Computed values

compound, symmetry, case, experiment, method, ħω_p (Drude) [eV]
orthorhombic AlCo3Si5, #44, -, -, "r2SCAN, from the optical spectrum", 5.93
Y4CBi2, I4/mmm, -, -, "r2SCAN+rVV10, from the optical spectrum", 3.03
tetragonal Sn2Hf6O, #128, -, -, "r2SCAN, from the optical spectrum", 2.42
La2Ni3ZnSi4, P-4m2, -, -, "r2SCAN, from the optical spectrum", 4.39
Sr3Pd2Au3, Cmcm, "wavelength: 633, thickness: 10", -, "PBEsol, from the optical spectrum", 3.08
tetragonal Hf4CN, #109, -, -, "r2SCAN+rVV10, from the optical spectrum", 3.67
orthorhombic IrHoSi2, #63, -, -, "r2SCAN, from the optical spectrum", 5.24
tetragonal Ni8Mo, #139, -, -, "r2SCAN+rVV10, from the optical spectrum", 3.87
Ni3Sn-type InTi3, -, "wavelength: 532, thickness: 10", -, "PBEsol, from the optical spectrum", 2.20
orthorhombic MnCu2Te3, #44, -, -, "r2SCAN, from the optical spectrum", 3.95
rhombohedral Al7Au3Ho, #167, "wavelength: 633, thickness: 10", -, "PBEsol, from the optical spectrum", 3.65
cubic V3Te, #223, -, -, "r2SCAN, from the optical spectrum", 3.78
tetragonal W4Ta5, #139, -, -, "r2SCAN+rVV10, from the optical spectrum", 6.06
tetragonal Ga2Ti6C, #123, -, -, "r2SCAN, from the optical spectrum", 2.66
Ti3BiTe, P21/m, -, -, "r2SCAN, from the optical spectrum", 1.41
cubic Co2FeMn, #225, -, -, "r2SCAN, from the optical spectrum", 3.36
orthorhombic ReNbSi, #46, -, -, "r2SCAN, from the optical spectrum", 1.76
hexagonal InPt2Sb, #187, -, -, "r2SCAN+rVV10, from the optical spectrum", 6.68
Bi3AsTe2, C2/c, -, -, "r2SCAN+rVV10, from the optical spectrum", 6.19
orthorhombic PtZr2Si2, #71, -, -, "r2SCAN, from the optical spectrum", 4.27
trigonal Al2TbGe2, #164, -, -, "r2SCAN+rVV10, from the optical spectrum", 4.83
cubic InY3N, #221, -, -, "r2SCAN, from the optical spectrum", 3.14
fluorite-type cobalt disilicide, -, "wavelength: 555, thickness: 200", plasma energy = 5.8 eV (optical), "PBEsol, from the optical spectrum", 6.46
trigonal In3Pd2, #164, -, -, "r2SCAN, from the optical spectrum", 5.81
Pd2SbTe, P-6m2, "wavelength: 633, thickness: 10", -, "r2SCAN, from the optical spectrum", 5.53
CuAl2-type Ta2Ni, I4/mcm, -, -, "r2SCAN, from the optical spectrum", 3.94
HfCo2Si2, I4/mmm, -, -, "r2SCAN, from the optical spectrum", 4.52
Hf2Si, I4/mcm, -, -, "r2SCAN, from the optical spectrum", 3.61
ScTi9N9, P-1, -, -, "r2SCAN, from the optical spectrum", 3.21
MnCo5Ga6, Immm, -, -, "r2SCAN, from the optical spectrum", 2.83
tetragonal Au3Pd4Mn, #139, -, -, "r2SCAN, from the optical spectrum", 5.34
MgCu2-type terbium dialuminide, -, -, -, "r2SCAN, from the optical spectrum", 3.62